Computed values

Task: estimate the r²SCAN+rVV10 result for Cs2PuO2Br4 (space group C2/m).
Answer: NN Pu–O separation 1.74 angstrom, NN Pu–Br separation 2.82 angstrom and NN Cs–O separation 3.45 angstrom

Task: estimate the r²SCAN+rVV10 result for Ac2Te2S (space group Cmc21).
Answer: NN Ac–S separation 2.88 angstrom and NN Ac–Te separation 3.29 angstrom

Q: What does DFT-r2SCAN give for PtGa3 (space group Cmcm)?
A: The dNN(Ga–Ga) is 2.49 angstrom and the NN Pt–Ga separation is 2.53 angstrom.

Task: estimate the DFT-r2SCAN result for WRuIr2 (space group Cmcm).
Answer: NN Ru–Ir separation 2.69 angstrom and NN W–Ru separation 2.70 angstrom

Q: What does DFT-r2SCAN give for ScTi2InN (space group P4/mmm)?
A: The NN Ti–N separation is 2.09 angstrom, the NN Sc–N separation is 2.24 angstrom and the NN Sc–In separation is 2.96 angstrom.

Q: What does DFT-r2SCAN give for Mg2Pd4In3 (space group P-3m1)?
A: The NN Pd–In separation is 2.72 angstrom and the NN Mg–Pd separation is 2.73 angstrom.

Task: estimate the DFT-r2SCAN result for PuHO (space group P4/nmm).
Answer: NN Pu–O separation 2.32 angstrom and NN Pu–H separation 2.47 angstrom

Task: estimate the DFT-r2SCAN result for Sc2Ru5P3 (space group Cmc21).
Answer: NN Ru–P separation 2.27 angstrom, NN Sc–P separation 2.60 angstrom and NN Sc–Ru separation 2.74 angstrom

Task: estimate the DFT-r2SCAN result for NbWCr4 (space group F-43m).
Answer: dNN(Cr–Cr) 2.41 angstrom, NN Nb–Cr separation 2.84 angstrom and NN W–Cr separation 2.84 angstrom

Q: What does DFT-r2SCAN give for YV2Pd9 (space group P4/mmm)?
A: The NN V–Pd separation is 2.70 angstrom, the dNN(Pd–Pd) is 2.73 angstrom and the NN Y–Pd separation is 2.79 angstrom.

Task: estimate the DFT-r2SCAN result for Ca3Rh8In (space group R3m).
Answer: dNN(Rh–Rh) 2.60 angstrom, NN Ca–Rh separation 3.04 angstrom and NN Rh–In separation 3.04 angstrom

Q: What does r²SCAN+U give for Li3MnSiO4(CO3) (space group P21/m)?
A: The NN C–O separation is 1.27 angstrom, the NN Si–O separation is 1.62 angstrom, the NN Li–O separation is 1.86 angstrom and the NN Mn–O separation is 1.89 angstrom.